{"formula": "SrCuZnF6", "sg": "C2", "xc": "r²SCAN+U", "formation energy [eV/atom]": -2.89}
{"formula": "MgNi6Al5", "sg": "Immm", "xc": "r²SCAN", "formation energy [eV/atom]": -0.59}
{"formula": "Hf2Se3", "sg": "C2/c", "xc": "r²SCAN", "formation energy [eV/atom]": -1.38}
{"formula": "EuBrCl", "sg": "Pnma", "xc": "r²SCAN+rVV10", "formation energy [eV/atom]": -2.62}
{"formula": "Rb3HgNi2F9", "sg": "P-3m1", "xc": "r²SCAN+U", "formation energy [eV/atom]": -2.50}
{"formula": "Sc3Ru2Au", "sg": "P4/mmm", "xc": "r²SCAN", "formation energy [eV/atom]": -0.75}
{"formula": "Ba2ZnBi6", "sg": "C2/m", "xc": "r²SCAN+rVV10", "formation energy [eV/atom]": -0.47}
{"formula": "SnMoO2", "sg": "P2/c", "xc": "r²SCAN+U", "formation energy [eV/atom]": -1.50}
{"formula": "Y2Pt5Si2", "sg": "P4/mmm", "xc": "r²SCAN", "formation energy [eV/atom]": -1.17}
{"formula": "ordered LaRh2Sb1.5As0.5", "sg": "P-4m2", "xc": "r²SCAN", "formation energy [eV/atom]": -0.97}
{"formula": "Tl2FeF5", "sg": "P4/mmm", "xc": "r²SCAN+U", "formation energy [eV/atom]": -2.31}
{"formula": "TiTa5Nb4", "sg": "P4/mmm", "xc": "r²SCAN", "formation energy [eV/atom]": 0.02}
{"formula": "CoInAl4", "sg": "Pmma", "xc": "r²SCAN", "formation energy [eV/atom]": -0.17}
{"formula": "Cs4CeAc3S8", "sg": "R-3m", "xc": "r²SCAN+rVV10", "formation energy [eV/atom]": -2.17}
{"formula": "AlAsS3", "sg": "C2/m", "xc": "r²SCAN+rVV10", "formation energy [eV/atom]": -0.62}
{"formula": "Hf2TiC2", "sg": "C2/m", "xc": "r²SCAN", "formation energy [eV/atom]": -0.87}
{"formula": "Ba6Sr2RhPd", "sg": "Fm-3m", "xc": "r²SCAN", "formation energy [eV/atom]": -0.20}
{"formula": "NaAs4O6Br", "sg": "Pnma", "xc": "r²SCAN+rVV10", "formation energy [eV/atom]": -1.40}
{"formula": "GdMgB5O10", "sg": "P2_1/c", "xc": "r²SCAN", "formation energy [eV/atom]": -2.89}
{"formula": "Rh5CuIn6", "sg": "P2/m", "xc": "r²SCAN", "formation energy [eV/atom]": -0.41}
{"formula": "Ru2AuZn9", "sg": "P4/mmm", "xc": "r²SCAN", "formation energy [eV/atom]": -0.15}
{"formula": "BaMgAl3", "sg": "I-4m2", "xc": "r²SCAN", "formation energy [eV/atom]": -0.23}
{"formula": "Ti3Zn2In2", "sg": "Cmmm", "xc": "r²SCAN", "formation energy [eV/atom]": -0.26}
{"formula": "ordered BaSn0.5Ge1.5", "sg": "Fmmm", "xc": "r²SCAN", "formation energy [eV/atom]": -0.55}